Relaxed structures from a DFT study of Mn substituting for Al at the coincidence interface of Al-terminated θ-CuAl2(001) with Ta-terminated WC-type TaN(0001)

They can include metastable forms and reference structures, such as a clean host or a free molecule. Learned potentials proposed many of the starting structures, and made any amorphous part.

A periodic cell (Al61Cu31MnN45Ta60, net moment 3.6 μB), relaxed in r2SCAN with the first 48 atoms held:
198
Lattice="6.0007 6.0007 0 -12.0015 6.0007 0 -0.9272 -0.064 23.9931" pbc="T T T"
Cu -1.676 2.666 0.045
Cu 0.016 4.354 0.049
Al -8.408 5.082 0.227
Al -3.831 6.52 0.214
Al -1 6.489 0.239
Al 1.745 6.916 0.224
Al -7.107 9.763 0.186
Al -3.812 3.678 0.258
Al -6.543 7.135 0.324
Al -4.467 9.224 0.326
Al 0.644 2.031 0.43
Al 2.367 4.183 0.426
Al 4.484 6.301 0.42
Al -0.233 8.9 1.346
N -9.531 5.256 20.32
N -7.523 7.259 20.347
N -5.535 9.249 20.348
N -1.137 2.862 20.418
N -3.934 3.651 20.368
N -6.737 4.447 20.389
N 0.883 4.844 20.41
N -1.928 5.659 20.368
N -12.331 6.046 20.366
N -4.745 6.469 20.356
N 2.879 6.842 20.411
N 0.071 7.654 20.395
N -10.321 8.055 20.365
N -2.721 8.462 20.39
N -8.333 10.058 20.376
Ta -4.314 2.047 21.843
Ta -5.137 4.861 21.806
Ta -7.973 5.676 21.791
Ta -0.339 6.023 21.839
Ta -10.721 6.429 21.774
Ta -3.154 6.846 21.805
Ta -8.712 8.436 21.81
Ta -3.969 9.682 21.793
Ta -6.727 10.421 21.815
Ta -1.525 1.22 21.89
Ta 0.488 3.234 21.888
Ta -2.366 4.076 21.852
Ta 2.478 5.23 21.939
Ta -5.948 7.657 21.87
Ta -1.124 8.832 21.93
Cu -6.841 4.748 23.86
Cu -3.059 8.53 23.858
Cu -11.805 5.641 23.961
Cu -9.945 7.494 23.956
Cu -8.187 8.439 1.941
Cu -5.771 10.876 1.93
Cu -2.841 2.015 1.967
Cu 0.626 5.509 2.001
Cu -5.31 5.313 2.061
Cu -2.568 8.064 2.102
Al -1.328 3.991 2.451
Al -9.667 6.343 2.529
Al -0.555 1.194 2.996
Al 1.494 3.217 3.025
Al -7.695 4.395 3.271
Al -3.238 6.037 3.337
Al -6.404 7.269 3.27
Al -4.469 9.21 3.278
Al -7.689 10.378 3.276
Al -4.577 3.182 3.364
Al 2.471 6.196 3.398
Al -0.498 7.25 3.436
Cu -2.467 2.288 4.321
Cu -8.543 8.12 4.259
Cu -5.473 11.288 4.252
Cu 0.402 5.144 4.383
Cu -5.516 5.257 4.436
Cu -2.509 8.225 4.511
Al -10.551 7.257 5.432
Al -6.525 9.237 5.383
Al 2.526 4.226 5.522
Al -3.392 4.325 5.453
Al 4.438 6.253 5.527
Al -0.445 3.145 5.606
Al -6.468 3.2 5.608
Al -7.583 6.081 5.63
Al -4.564 7.343 5.598
Al 1.375 7.219 5.681
Al -3.534 10.224 5.727
Al -1.523 6.215 5.842
Cu -2.568 2.309 6.708
Cu -8.483 8.165 6.653
Cu -5.574 11.331 6.664
Cu 0.547 5.114 6.834
Cu -5.329 5.226 6.808
Cu -2.437 8.298 6.982
Cu -5.26 8.963 7.44
Al 1.499 3.023 7.816
Al -7.659 10.261 7.833
Al -7.349 4.325 7.995
Al -2.912 4.662 8.048
Al -9.504 6.19 7.963
Al -0.64 1.143 8.11
Al -5.057 2.672 8.093
Al 2.39 6.198 8.096
Al -6.663 7.046 8.172
Cu -0.674 3.737 8.55
Mn -0.807 6.512 8.502
Al -3.879 7.129 8.514
Cu -3.485 9.697 8.922
Cu -2.694 2.327 9.009
Cu -5.551 11.015 8.997
Cu -8.604 8.278 9.089
Cu -5.223 5.018 9.158
Al 0.751 4.871 10.708
Al 1.653 2.072 10.798
Al -1.186 2.86 10.849
Al -3.921 3.606 10.812
Al -6.886 4.423 10.828
Al -9.599 5.301 10.831
Al -1.965 5.671 10.803
Al 2.797 6.86 10.838
Al 0.011 7.665 10.797
Al -5.474 9.261 10.79
Al -8.322 10.065 10.772
Al -0.375 0.133 10.909
Al -4.756 6.529 10.944
Al -7.482 7.194 10.872
Al -2.701 8.374 10.86
Ta -1.542 1.251 13.13
Ta -4.352 2.046 13.104
Ta 0.47 3.252 13.09
Ta -2.335 4.059 13.102
Ta -5.138 4.845 13.137
Ta 2.461 5.246 13.081
Ta -7.932 5.65 13.103
Ta -0.331 6.043 13.133
Ta -10.723 6.454 13.116
Ta -3.129 6.847 13.144
Ta -5.936 7.666 13.115
Ta -8.731 8.458 13.133
Ta -1.133 8.843 13.121
Ta -3.926 9.65 13.138
Ta -6.73 10.449 13.114
N -1.141 2.862 14.581
N -3.944 3.656 14.582
N -6.743 4.458 14.588
N 0.865 4.854 14.576
N -9.539 5.263 14.583
N -1.935 5.659 14.594
N -12.341 6.061 14.582
N -4.746 6.459 14.592
N 2.854 6.854 14.58
N -7.538 7.261 14.584
N 0.055 7.656 14.593
N -10.342 8.069 14.582
N -2.735 8.457 14.595
N -5.54 9.267 14.588
N -8.345 10.067 14.579
Ta -1.537 1.255 16.029
Ta -4.335 2.051 16.029
Ta 0.464 3.255 16.025
Ta -2.334 4.051 16.027
Ta -5.134 4.851 16.027
Ta 2.465 5.255 16.026
Ta -7.934 5.655 16.019
Ta -0.332 6.051 16.033
Ta -10.737 6.459 16.019
Ta -3.133 6.851 16.032
Ta -5.934 7.655 16.023
Ta -8.736 8.458 16.02
Ta -1.132 8.852 16.033
Ta -3.933 9.655 16.022
Ta -6.737 10.459 16.021
N -1.135 2.856 17.49
N -3.934 3.651 17.484
N -6.735 4.451 17.48
N 0.867 4.854 17.491
N -9.536 5.257 17.466
N -1.932 5.653 17.486
N -12.342 6.06 17.475
N -4.736 6.456 17.478
N 2.865 6.854 17.491
N -7.535 7.258 17.47
N 0.067 7.654 17.49
N -10.34 8.063 17.475
N -2.73 8.455 17.482
N -5.537 9.258 17.471
N -8.34 10.062 17.478
Ta -4.331 2.048 18.946
Ta -2.33 4.05 18.941
Ta -5.131 4.849 18.93
Ta -7.929 5.65 18.915
Ta -0.326 6.051 18.946
Ta -10.734 6.456 18.912
Ta -3.128 6.853 18.931
Ta -5.931 7.653 18.923
Ta -8.731 8.456 18.923
Ta -3.928 9.651 18.916
Ta -6.733 10.454 18.924
Ta -1.532 1.254 18.953
Ta 0.468 3.253 18.952
Ta 2.47 5.252 18.955
Ta -1.128 8.851 18.953

A periodic cell (Al61Cu31MnN45Ta60, net moment 3.4 μB), relaxed in r2SCAN with the first 48 atoms held:
198
Lattice="6.0007 6.0007 0 -12.0015 6.0007 0 -0.9272 -0.064 23.9931" pbc="T T T"
Cu -1.676 2.666 0.045
Cu 0.016 4.354 0.049
Al -8.408 5.082 0.227
Al -3.831 6.52 0.214
Al -1 6.489 0.239
Al 1.745 6.916 0.224
Al -7.107 9.763 0.186
Al -3.812 3.678 0.258
Al -6.543 7.135 0.324
Al -4.467 9.224 0.326
Al 0.644 2.031 0.43
Al 2.367 4.183 0.426
Al 4.484 6.301 0.42
Al -0.233 8.9 1.346
N -9.531 5.256 20.32
N -7.523 7.259 20.347
N -5.535 9.249 20.348
N -1.137 2.862 20.418
N -3.934 3.651 20.368
N -6.737 4.447 20.389
N 0.883 4.844 20.41
N -1.928 5.659 20.368
N -12.331 6.046 20.366
N -4.745 6.469 20.356
N 2.879 6.842 20.411
N 0.071 7.654 20.395
N -10.321 8.055 20.365
N -2.721 8.462 20.39
N -8.333 10.058 20.376
Ta -4.314 2.047 21.843
Ta -5.137 4.861 21.806
Ta -7.973 5.676 21.791
Ta -0.339 6.023 21.839
Ta -10.721 6.429 21.774
Ta -3.154 6.846 21.805
Ta -8.712 8.436 21.81
Ta -3.969 9.682 21.793
Ta -6.727 10.421 21.815
Ta -1.525 1.22 21.89
Ta 0.488 3.234 21.888
Ta -2.366 4.076 21.852
Ta 2.478 5.23 21.939
Ta -5.948 7.657 21.87
Ta -1.124 8.832 21.93
Cu -6.841 4.748 23.86
Cu -3.059 8.53 23.858
Cu -11.805 5.641 23.961
Cu -9.945 7.494 23.956
Cu -8.244 8.449 1.937
Cu -2.861 2.033 1.966
Cu 0.556 5.541 2.001
Cu -5.777 10.912 1.956
Cu -5.388 5.336 2.065
Cu -2.657 8.112 2.11
Al -1.424 4.045 2.482
Al -9.707 6.346 2.54
Al -0.598 1.206 3
Al 1.406 3.234 2.973
Al 4.252 4.402 3.223
Al -4.617 3.203 3.347
Al -7.769 4.355 3.278
Al -3.346 6.04 3.338
Al -6.518 7.254 3.279
Al -4.58 9.201 3.33
Al 2.418 6.209 3.377
Al -0.586 7.287 3.436
Cu -8.685 8.107 4.243
Cu -2.536 2.287 4.336
Cu -5.545 11.296 4.325
Cu 0.337 5.174 4.385
Cu -5.599 5.254 4.434
Cu -2.634 8.199 4.534
Al -6.663 9.264 5.331
Al 2.389 4.178 5.422
Al -3.532 4.273 5.503
Al 4.379 6.225 5.503
Al -6.617 3.188 5.612
Al -0.532 3.19 5.636
Al -7.72 6.059 5.563
Al -10.665 7.243 5.563
Al 1.313 7.259 5.623
Al -4.736 7.359 5.633
Al -1.648 6.161 5.746
Al -3.607 10.202 5.806
Cu -2.606 2.254 6.72
Cu -8.556 8.143 6.665
Cu -5.564 5.193 6.801
Cu 0.449 5.199 6.836
Cu -5.665 11.223 6.806
Cu -2.585 8.167 7.026
Al 3.883 4.491 7.633
Cu -6.112 8.861 7.636
Al -4.917 2.912 7.825
Al 1.367 3.098 7.917
Al -2.993 4.917 7.994
Al -0.707 1.2 8.149
Al -7.517 4.033 8.225
Al -9.823 6.343 8.157
Al -7.002 6.696 8.21
Al 2.076 6.424 8.262
Al -0.852 6.821 8.361
Al -4.346 7.291 8.445
Cu -3.984 9.864 8.575
Cu -0.738 4.155 8.727
Cu -2.695 2.541 9.013
Cu -5.283 4.999 9.146
Cu -8.55 8.409 9.068
Cu -6.264 10.808 9.136
Mn -2.685 8.401 10.637
Al -3.945 3.653 10.846
Al 3.741 4.159 10.76
Al 0.842 4.886 10.761
Al -9.575 5.191 10.795
Al -1.865 5.686 10.787
Al 2.811 6.947 10.847
Al -10.284 8.089 10.79
Al -5.393 9.139 10.758
Al -0.326 0.278 10.92
Al -1.141 2.917 10.858
Al -6.849 4.408 10.889
Al -4.667 6.5 10.929
Al -7.483 7.188 10.88
Al 0.009 7.662 10.853
Ta -1.529 1.266 13.138
Ta -4.34 2.056 13.123
Ta 0.498 3.25 13.102
Ta -2.32 4.066 13.116
Ta -5.122 4.851 13.145
Ta 2.493 5.258 13.085
Ta -7.921 5.649 13.104
Ta -0.305 6.039 13.129
Ta -10.69 6.454 13.104
Ta -3.095 6.849 13.118
Ta -5.916 7.662 13.104
Ta -8.702 8.465 13.125
Ta -1.123 8.841 13.129
Ta -3.903 9.641 13.114
Ta -6.689 10.457 13.1
N -1.123 2.868 14.588
N -3.931 3.66 14.594
N -6.732 4.459 14.591
N 0.887 4.853 14.581
N -9.525 5.259 14.578
N -1.919 5.663 14.595
N -12.321 6.065 14.573
N -4.724 6.464 14.587
N 2.869 6.86 14.589
N -7.523 7.263 14.58
N 0.069 7.657 14.598
N -10.318 8.07 14.579
N -2.722 8.453 14.587
N -5.521 9.265 14.576
N -8.318 10.071 14.572
Ta -1.522 1.258 16.032
Ta -4.323 2.053 16.035
Ta 0.48 3.257 16.028
Ta -2.322 4.054 16.031
Ta -5.123 4.854 16.029
Ta 2.48 5.257 16.027
Ta -7.922 5.656 16.018
Ta -0.319 6.052 16.034
Ta -10.723 6.459 16.014
Ta -3.121 6.853 16.027
Ta -5.921 7.657 16.018
Ta -8.72 8.46 16.017
Ta -1.122 8.853 16.033
Ta -3.922 9.655 16.016
Ta -6.722 10.461 16.014
N -1.126 2.857 17.492
N -3.926 3.653 17.487
N -6.728 4.452 17.481
N 0.877 4.855 17.493
N -9.527 5.257 17.463
N -1.923 5.655 17.486
N -12.331 6.061 17.473
N -4.728 6.458 17.477
N 2.875 6.855 17.493
N -7.526 7.259 17.468
N 0.074 7.655 17.492
N -10.329 8.063 17.473
N -2.723 8.456 17.48
N -5.528 9.258 17.467
N -8.329 10.063 17.476
Ta -4.326 2.048 18.948
Ta -2.325 4.051 18.942
Ta -5.127 4.851 18.93
Ta -7.925 5.651 18.914
Ta -0.322 6.052 18.947
Ta -10.729 6.456 18.911
Ta -3.124 6.854 18.93
Ta -5.926 7.654 18.922
Ta -8.726 8.456 18.921
Ta -3.924 9.652 18.914
Ta -6.728 10.455 18.922
Ta -1.526 1.254 18.954
Ta 0.474 3.253 18.953
Ta 2.475 5.253 18.955
Ta -1.125 8.851 18.952

A periodic cell (Al61Cu31MnN45Ta60, net moment 3.6 μB), relaxed in r2SCAN with the first 48 atoms held:
198
Lattice="6.0007 6.0007 0 -12.0015 6.0007 0 -0.9272 -0.064 23.9931" pbc="T T T"
Cu -1.676 2.666 0.045
Cu 0.016 4.354 0.049
Al -8.408 5.082 0.227
Al -3.831 6.52 0.214
Al -1 6.489 0.239
Al 1.745 6.916 0.224
Al -7.107 9.763 0.186
Al -3.812 3.678 0.258
Al -6.543 7.135 0.324
Al -4.467 9.224 0.326
Al 0.644 2.031 0.43
Al 2.367 4.183 0.426
Al 4.484 6.301 0.42
Al -0.233 8.9 1.346
N -9.531 5.256 20.32
N -7.523 7.259 20.347
N -5.535 9.249 20.348
N -1.137 2.862 20.418
N -3.934 3.651 20.368
N -6.737 4.447 20.389
N 0.883 4.844 20.41
N -1.928 5.659 20.368
N -12.331 6.046 20.366
N -4.745 6.469 20.356
N 2.879 6.842 20.411
N 0.071 7.654 20.395
N -10.321 8.055 20.365
N -2.721 8.462 20.39
N -8.333 10.058 20.376
Ta -4.314 2.047 21.843
Ta -5.137 4.861 21.806
Ta -7.973 5.676 21.791
Ta -0.339 6.023 21.839
Ta -10.721 6.429 21.774
Ta -3.154 6.846 21.805
Ta -8.712 8.436 21.81
Ta -3.969 9.682 21.793
Ta -6.727 10.421 21.815
Ta -1.525 1.22 21.89
Ta 0.488 3.234 21.888
Ta -2.366 4.076 21.852
Ta 2.478 5.23 21.939
Ta -5.948 7.657 21.87
Ta -1.124 8.832 21.93
Cu -6.841 4.748 23.86
Cu -3.059 8.53 23.858
Cu -11.805 5.641 23.961
Cu -9.945 7.494 23.956
Cu -8.221 8.451 1.942
Cu -5.799 10.901 1.933
Cu -2.858 2.028 1.971
Cu 0.596 5.519 2.005
Cu -5.364 5.331 2.062
Cu -2.612 8.095 2.095
Al -1.355 3.996 2.462
Al -9.704 6.357 2.526
Al -0.596 1.215 3.005
Al 1.45 3.235 3.025
Al -7.738 4.405 3.252
Al 4.272 4.39 3.269
Al -3.306 6.059 3.317
Al -6.463 7.277 3.276
Al -4.527 9.225 3.277
Al -4.607 3.195 3.359
Al 2.439 6.206 3.4
Al -0.537 7.271 3.418
Cu -2.522 2.296 4.342
Cu -8.61 8.132 4.26
Cu -5.529 11.304 4.263
Cu 0.358 5.165 4.392
Cu -5.577 5.263 4.434
Cu -2.562 8.245 4.497
Al -10.632 7.289 5.447
Al -6.6 9.249 5.378
Al 2.449 4.245 5.541
Al -3.453 4.34 5.451
Al 4.378 6.265 5.537
Al -6.532 3.213 5.591
Al -0.507 3.178 5.636
Al -7.662 6.099 5.618
Al -4.633 7.365 5.572
Al -1.603 6.219 5.744
Al 1.345 7.247 5.658
Al -3.597 10.238 5.724
Cu -2.615 2.338 6.74
Cu -8.584 8.181 6.66
Cu -5.635 11.35 6.675
Cu -5.407 5.249 6.798
Cu 0.443 5.183 6.862
Cu -2.507 8.289 6.971
Cu -5.334 8.987 7.419
Al -7.727 10.256 7.813
Al 1.431 3.107 7.897
Al -5.133 2.724 8.003
Al -7.444 4.346 7.989
Al -9.597 6.205 7.982
Al -0.715 1.156 8.147
Al -3.068 4.664 8.058
Al 2.341 6.184 8.09
Al -6.752 7.065 8.13
Al -0.992 6.598 8.391
Cu -0.83 3.746 8.476
Al -4.015 7.164 8.48
Cu -3.571 9.7 8.926
Cu -2.845 2.332 9.042
Cu -5.658 10.99 9.009
Cu -5.317 5.049 9.144
Cu -8.654 8.274 9.104
Mn 0.093 7.611 10.671
Al 1.646 2.072 10.815
Al -1.201 2.874 10.827
Al -3.969 3.645 10.837
Al -6.871 4.373 10.841
Al 0.789 4.875 10.755
Al -9.596 5.305 10.829
Al -1.897 5.685 10.821
Al -2.666 8.364 10.839
Al -5.46 9.246 10.802
Al -8.309 10.073 10.766
Al -0.369 0.155 10.922
Al -4.724 6.508 10.94
Al 2.782 6.837 10.864
Al -7.464 7.172 10.854
Ta -1.534 1.259 13.132
Ta -4.335 2.05 13.125
Ta 0.479 3.248 13.094
Ta -2.32 4.064 13.107
Ta -5.128 4.846 13.142
Ta 2.478 5.24 13.095
Ta -7.923 5.647 13.098
Ta -0.313 6.049 13.116
Ta -10.713 6.449 13.119
Ta -3.116 6.844 13.139
Ta -5.926 7.66 13.11
Ta -8.719 8.456 13.133
Ta -1.117 8.838 13.114
Ta -3.911 9.645 13.136
Ta -6.718 10.449 13.119
N -1.133 2.864 14.586
N -3.934 3.659 14.588
N -6.735 4.453 14.586
N 0.876 4.854 14.577
N -9.531 5.259 14.583
N -1.922 5.662 14.593
N -12.333 6.06 14.584
N -4.735 6.46 14.596
N 2.866 6.853 14.587
N -7.529 7.259 14.582
N 0.069 7.654 14.591
N -10.332 8.067 14.583
N -2.724 8.453 14.592
N -5.531 9.264 14.585
N -8.334 10.062 14.584
Ta -1.529 1.254 16.032
Ta -4.327 2.051 16.032
Ta 0.472 3.255 16.027
Ta -2.326 4.052 16.029
Ta -5.127 4.851 16.028
Ta 2.473 5.254 16.029
Ta -7.927 5.653 16.018
Ta -0.323 6.051 16.032
Ta -10.73 6.457 16.02
Ta -3.124 6.851 16.031
Ta -5.927 7.654 16.022
Ta -8.728 8.455 16.022
Ta -1.124 8.85 16.031
Ta -3.926 9.653 16.021
Ta -6.729 10.457 16.022
N -1.13 2.856 17.491
N -3.929 3.652 17.486
N -6.73 4.45 17.48
N 0.872 4.854 17.492
N -9.53 5.256 17.465
N -1.926 5.653 17.486
N -12.337 6.059 17.476
N -4.731 6.456 17.479
N 2.871 6.853 17.494
N -7.53 7.256 17.47
N 0.072 7.653 17.49
N -10.335 8.062 17.475
N -2.725 8.454 17.481
N -5.531 9.256 17.471
N -8.335 10.06 17.479
Ta -4.328 2.047 18.947
Ta -2.327 4.05 18.942
Ta -5.129 4.849 18.93
Ta -7.926 5.65 18.915
Ta -0.324 6.051 18.946
Ta -10.731 6.455 18.912
Ta -3.125 6.853 18.931
Ta -5.928 7.653 18.923
Ta -8.729 8.455 18.923
Ta -3.925 9.651 18.916
Ta -6.73 10.454 18.924
Ta -1.529 1.253 18.954
Ta 0.471 3.253 18.953
Ta 2.472 5.252 18.956
Ta -1.126 8.851 18.952

A periodic cell (Al61Cu31MnN45Ta60, net moment 3.7 μB), relaxed in r2SCAN with the first 48 atoms held:
198
Lattice="6.0007 6.0007 0 -12.0015 6.0007 0 -0.9272 -0.064 23.9931" pbc="T T T"
Cu -1.676 2.666 0.045
Cu 0.016 4.354 0.049
Al -8.408 5.082 0.227
Al -3.831 6.52 0.214
Al -1 6.489 0.239
Al 1.745 6.916 0.224
Al -7.107 9.763 0.186
Al -3.812 3.678 0.258
Al -6.543 7.135 0.324
Al -4.467 9.224 0.326
Al 0.644 2.031 0.43
Al 2.367 4.183 0.426
Al 4.484 6.301 0.42
Al -0.233 8.9 1.346
N -9.531 5.256 20.32
N -7.523 7.259 20.347
N -5.535 9.249 20.348
N -1.137 2.862 20.418
N -3.934 3.651 20.368
N -6.737 4.447 20.389
N 0.883 4.844 20.41
N -1.928 5.659 20.368
N -12.331 6.046 20.366
N -4.745 6.469 20.356
N 2.879 6.842 20.411
N 0.071 7.654 20.395
N -10.321 8.055 20.365
N -2.721 8.462 20.39
N -8.333 10.058 20.376
Ta -4.314 2.047 21.843
Ta -5.137 4.861 21.806
Ta -7.973 5.676 21.791
Ta -0.339 6.023 21.839
Ta -10.721 6.429 21.774
Ta -3.154 6.846 21.805
Ta -8.712 8.436 21.81
Ta -3.969 9.682 21.793
Ta -6.727 10.421 21.815
Ta -1.525 1.22 21.89
Ta 0.488 3.234 21.888
Ta -2.366 4.076 21.852
Ta 2.478 5.23 21.939
Ta -5.948 7.657 21.87
Ta -1.124 8.832 21.93
Cu -6.841 4.748 23.86
Cu -3.059 8.53 23.858
Cu -11.805 5.641 23.961
Cu -9.945 7.494 23.956
Cu -8.213 8.454 1.946
Cu -5.774 10.879 1.928
Cu -2.845 2.024 1.97
Cu 0.621 5.514 2.013
Cu -5.338 5.336 2.057
Cu -2.577 8.086 2.102
Al -1.325 3.988 2.458
Al -9.676 6.36 2.526
Al -0.564 1.205 2.991
Al 1.476 3.241 3.049
Al -4.571 3.211 3.348
Al -7.703 4.414 3.264
Al -3.278 6.066 3.321
Al -6.427 7.29 3.271
Al -4.48 9.221 3.284
Al -7.692 10.39 3.275
Al 2.479 6.205 3.405
Al -0.496 7.274 3.427
Cu -5.472 11.31 4.246
Cu -2.467 2.312 4.332
Cu -8.559 8.149 4.272
Cu 0.412 5.188 4.416
Cu -5.537 5.278 4.432
Cu -2.51 8.246 4.513
Al -10.584 7.299 5.438
Al -6.541 9.26 5.386
Al -3.418 4.343 5.451
Al 4.442 6.275 5.524
Al -6.467 3.221 5.587
Al -0.441 3.202 5.646
Al 2.502 4.274 5.561
Al -7.616 6.115 5.629
Al -4.579 7.371 5.585
Al 1.41 7.258 5.664
Al -3.537 10.233 5.735
Al -1.554 6.21 5.754
Cu -2.541 2.355 6.727
Cu -8.541 8.209 6.667
Cu -5.568 11.349 6.654
Cu -5.358 5.271 6.8
Cu 0.511 5.215 6.908
Cu -2.432 8.281 6.997
Cu -5.276 8.989 7.437
Al -7.626 10.262 7.835
Al 1.469 3.128 7.91
Al -5.067 2.723 8.005
Al -7.384 4.356 7.973
Al -9.526 6.226 7.961
Al -0.671 1.147 8.11
Al -3.037 4.661 8.053
Al 2.45 6.185 8.1
Al -6.707 7.078 8.155
Al -0.941 6.596 8.412
Cu -0.79 3.775 8.48
Al -3.959 7.164 8.505
Cu -3.499 9.71 8.928
Cu -2.755 2.339 9.021
Cu -5.545 11.051 8.997
Cu -8.622 8.298 9.102
Cu -5.278 5.032 9.152
Mn 0.823 4.839 10.623
Al 1.633 2.107 10.812
Al -1.161 2.891 10.831
Al -3.941 3.62 10.817
Al 3.634 4.089 10.785
Al -6.901 4.406 10.821
Al -9.606 5.316 10.832
Al -1.897 5.616 10.821
Al 2.771 6.838 10.84
Al 0.023 7.613 10.812
Al -5.496 9.271 10.785
Al -0.387 0.142 10.913
Al -4.751 6.513 10.94
Al -7.484 7.197 10.868
Al -2.731 8.38 10.868
Ta -1.545 1.254 13.129
Ta -4.353 2.045 13.111
Ta 0.471 3.246 13.096
Ta -2.337 4.054 13.11
Ta -5.138 4.841 13.137
Ta 2.466 5.243 13.092
Ta -7.933 5.647 13.099
Ta -0.326 6.035 13.123
Ta -10.725 6.453 13.117
Ta -3.122 6.837 13.137
Ta -5.934 7.663 13.111
Ta -8.729 8.455 13.137
Ta -1.132 8.837 13.116
Ta -3.927 9.648 13.138
Ta -6.73 10.448 13.114
N -1.141 2.86 14.585
N -3.945 3.653 14.589
N -6.743 4.452 14.586
N 0.868 4.849 14.576
N -9.538 5.259 14.583
N -1.931 5.654 14.594
N -12.342 6.06 14.583
N -4.742 6.455 14.59
N 2.853 6.855 14.586
N -7.536 7.257 14.583
N 0.057 7.65 14.592
N -10.341 8.067 14.585
N -2.734 8.453 14.591
N -5.54 9.263 14.587
N -8.344 10.062 14.582
Ta -1.536 1.253 16.031
Ta -4.335 2.049 16.031
Ta 0.465 3.253 16.027
Ta -2.334 4.049 16.03
Ta -5.133 4.848 16.027
Ta 2.466 5.253 16.028
Ta -7.933 5.652 16.018
Ta -0.331 6.048 16.032
Ta -10.737 6.456 16.019
Ta -3.131 6.849 16.03
Ta -5.933 7.652 16.022
Ta -8.734 8.455 16.021
Ta -1.132 8.848 16.031
Ta -3.933 9.652 16.021
Ta -6.736 10.457 16.021
N -1.135 2.854 17.491
N -3.934 3.65 17.486
N -6.735 4.449 17.48
N 0.868 4.853 17.492
N -9.535 5.255 17.465
N -1.932 5.652 17.486
N -12.341 6.059 17.476
N -4.735 6.454 17.477
N 2.865 6.853 17.493
N -7.534 7.255 17.47
N 0.067 7.652 17.491
N -10.339 8.061 17.475
N -2.73 8.453 17.481
N -5.536 9.256 17.471
N -8.339 10.06 17.479
Ta -4.331 2.047 18.947
Ta -2.329 4.05 18.942
Ta -5.131 4.849 18.93
Ta -7.928 5.649 18.914
Ta -0.326 6.051 18.946
Ta -10.733 6.455 18.912
Ta -3.128 6.852 18.93
Ta -5.93 7.652 18.923
Ta -8.731 8.455 18.923
Ta -3.927 9.65 18.916
Ta -6.733 10.453 18.924
Ta -1.532 1.253 18.954
Ta 0.469 3.252 18.953
Ta 2.47 5.252 18.956
Ta -1.128 8.85 18.952
